Simulation summary

At the LAK on r2SCAN geometries level, a Zn atom (neighbours O at 1.93, 1.97, 1.99 and 2.07 Å; H at 1.81 Å; nearest metal Zn at 2.80 Å; 1.81 Å from the defect) at an O vacancy holding two H (charge +1; as two H on metals; the missing O was bonded to 1 Ga and 3 Zn; nearest metals Zn at 1.8 Å, Zn at 1.9 Å, Zn at 2.6 Å, Ga at 3.1 Å and In at 3.4 Å) in InGaZnO₄ in the amorphous phase (remark: a learned potential made the glass; the structure isn't a minimum in HSE06; the isotropic part lacks core polarization; this form is never the stable one in HSE06) shows an isotropic HFCC of ⁶⁷Zn of -39.1 MHz, a principal value of A(⁶⁷Zn) with the smallest magnitude of -26.7 MHz, a ⁶⁷Zn hyperfine tensor eigenvalue of second-largest magnitude of -36.7 MHz and a ⁶⁷Zn HFC tensor principal value of greatest magnitude of -53.9 MHz.